Simulation summary

crystal, symmetry, system, experiment, theory, B_0 [GPa]
La3 Pd8 Zr3, R3, -, -, PET-OMAD-S (machine-learned potential), 94
Ag1 Al2 Cu1 S3 Te1, Cm, -, -, MACE-MPA-0+D3(BJ) (machine-learned potential), 69
Ag2 Ca1 Sn1 Te4, I-42m, -, -, PET-OMAD-S (machine-learned potential), 33
Hf1 Mo1 Nb1, P4/nmm, -, -, PET-OMAD-S (machine-learned potential), 136
GeBr2, P-3m1, -, -, vdW-DF-C09, 23
dipalladium silicide, Fm-3m, -, -, vdW-DF3-opt1, 175
As4 Ca1 Cu4 Mg1 Sr2, C2/m, -, -, PET-OMat-S (machine-learned potential), 62
Li1 Nb1 Te2, P63/mmc, -, -, PET-MAD-S 1.6 (machine-learned potential), 51
InGeSb, R3m, -, -, PET-OMAD-S (machine-learned potential), 41
Ca1 Cl3 In1, R3m, -, -, r2SCAN, 22
Cu2 Mg1 Nb1, Fm-3m, -, -, HSE06, 126
ordered InAs0.875Sb0.125, P-4m2, -, -, PBEsol, 54
Hf4 Mo1 N4, I4/m, -, -, PBEsol, 261
La1 Mg5 Sr4, P4/mmm, -, -, MACE-MPA-0 (machine-learned potential), 22
Co1 Ni5 Pt6, Cmmm, -, -, EAM (force field), 217
Ag1 In1 Sn1, C2/m, -, -, PBEsol, 59
Mg2 O7 Ru2, Fd-3m, -, -, SevenNet-0 (machine-learned potential), 151
As1 Bi1 Se3, R3m, -, -, rVV10, 41
Al1 Ru5 W2, Amm2, -, -, PBEsol, 305
C4 Nb1 Si1 Ta2, P3m1, -, -, HSE06, 220
PdSnSe4, P21/c, -, -, r2SCAN+rVV10, 58
Ba1 Nb1 P2, R-3m, -, -, PBEsol, 90
C14H8Te2, P21/c, -, -, r2SCAN+D3(BJ), 9
In4MnPd5, P4/mmm, on the lattice of Mg4MnPd5, -, PBEsol, 212
Ag1 Pt1 Zn7, Fmm2, -, -, MACE-MPA-0 (machine-learned potential), 89
Ca1 In3, Pm-3m, constrained to the CaPb3 lattice, -, MACE-MPA-0 (machine-learned potential), 19
Co1 Pd1 Rh1 Y4, P2/m, -, -, SevenNet-l3i5 (machine-learned potential), 69
sulphur, Pm-3m, -, "S (orthorhombic, Fddd): bulk modulus = 7.7 GPa", HISS, 104
Al4 Fe1 Sc2 Si2, I4/mmm, -, -, PBEsol, 106
ordered Ti2Al0.5Ga0.5, Cmmm, -, -, PET-OMat-S (machine-learned potential), 116
Pt1 Rh1 V4, F-43m, -, -, PET-OMat-S (machine-learned potential), 190
ZrIr3Ga2, P4/mmm, at 5 GPa, -, PBEsol, 260